First-principles data

r2SCAN run on manganese boride MnB₃ (C2/m, #12) finished: largest atomic magnetic moment = 0.67 μ_B, saturation magnetization = 0.00 T, absolute value of the spin polarization at E_F = 0.0 %, energetic preference for ferromagnetism over the lowest-lying alternative ordering = -10 meV per magnetic atom
r2SCAN+U+rVV10 run on magnesium manganese molybdenum oxide Mg₂MnMoO₆ (R3, #146) finished: density = 4.62 g cm⁻³, E_hull (compound itself excluded from the hull) = 42 meV/atom